Computed values

When plasma-free ALD of Cu metal on Cu(111) by successive pulses of [CuCl]3, HI and H2 (doses: 10 Pa for 2 s then 100 Pa for 10 s then 100 Pa for 10 s, with 5 s purges) is calculated with a mean-field microkinetic model on RPBE//rev-vdW-DF2 (worse than guessing on published processes) (remark: this model missed its lab check; growth may be false or begin too cold, as the functionals may put it too far downhill), the low-temperature edge of the ALD window for temperatures scanned from 50 to 400 °C is 150 °C and the T_max of the ALD window (temperature scan from 50 to 400 °C) is 275 °C. We ran a mean-field microkinetic model on r²SCAN+rVV10//rev-vdW-DF2 (worse than guessing on published processes) on thermal ALD of Co on Co(0001) using Co(CO)3(NO) and CH3CH(CH3)OH (doses: 10 Pa for 2 s then 100 Pa for 10 s, with 5 s purges) (remark: this model missed its lab check; the model has no sink for the precursor's carbon, so any that stays limits growth) and found that its low-temperature edge of the ALD window for temperatures scanned from 50 to 400 °C is 200 °C. We ran a mean-field microkinetic model on RPBE//rev-vdW-DF2 (worse than guessing on published processes) on thermal ALD of TiSi2 on Si/Ti-terminated C54-TiSi2(131) (axes a < b < c) from Ti(CH3)Cl3, then SiH4, then H2 (doses: 10 Pa for 2 s then 100 Pa for 10 s then 100 Pa for 10 s, with 5 s purges) (remark: this model missed its lab check; growth from the precursor alone may be false; the model has no sink for the precursor's carbon, so any that stays limits growth; some by-products' volatility is assumed; saturation is unsure, as dense layers rebuild the surface) and found that its low-temperature edge of the ALD window for temperatures scanned from 50 to 400 °C is 300 °C. When thermal ALD of Pt on Pt(111) using PtF6 and B2H6 (doses: 10 Pa for 2 s then 100 Pa for 10 s, with 5 s purges) is calculated with a mean-field microkinetic model on rev-vdW-DF2 (worse than guessing on published processes) (remark: this model missed its lab check; depends on steps whose barriers are unknown; whether it grows is reversed if a metal atom can join or leave the film with one halogen; saturation is unsure, as dense layers rebuild the surface; rests on which adsorbates are assumed to crowd each other; the precursor may go on decomposing, so the real window may end far lower; the film may be impure; the window has gaps; near this end, the outcome rests on a by-product's vapour pressure, which is very unsure), the low-temperature edge of the ALD window for temperatures scanned from 50 to 400 °C is 125 °C. When Ni(iPr-dad)2/N2O thermal ALD of Ni on Ni(111) (doses: 10 Pa for 2 s then 100 Pa for 10 s, with 5 s purges, iPr-dad: 1,4-diisopropyl-1,4-diazabutadiene) is calculated with a mean-field microkinetic model on rev-vdW-DF2 (worse than guessing on published processes) (remark: this model missed its lab check; may miss an oxide, with no Hubbard U; the model has no sink for the precursor's carbon, so any that stays limits growth; rests on which adsorbates are assumed to crowd each other; the precursor may go on decomposing, so the real window may end far lower; the film may be impure), the low-temperature edge of the ALD window for temperatures scanned from 50 to 400 °C is 300 °C. When thermal atomic layer deposition of Ir on Ir(111) using Ir(CH2CHCH2)(CO)3, NH3 and H2, pulsed in that order (doses: 10 Pa for 2 s then 100 Pa for 10 s then 100 Pa for 10 s, with 5 s purges) is calculated with a mean-field microkinetic model on r²SCAN+rVV10//rev-vdW-DF2 (worse than guessing on published processes) (remark: this model missed its lab check; the model has no sink for the precursor's carbon, so any that stays limits growth; the window has gaps), the low-temperature edge of the ALD window for temperatures scanned from 50 to 400 °C is 100 °C. We ran a mean-field microkinetic model on r²SCAN+rVV10//rev-vdW-DF2 (worse than guessing on published processes) on thermal ALD cycle [RhCl(PF3)2]2/purge/N2H4/purge for Rh growth on Rh(100) (doses: 10 Pa for 2 s then 100 Pa for 10 s, with 5 s purges) (remark: this model missed its lab check) and found that its low-temperature edge of the ALD window for temperatures scanned from 50 to 400 °C is 50 °C and its T_max of the ALD window (temperature scan from 50 to 400 °C) is 400 °C.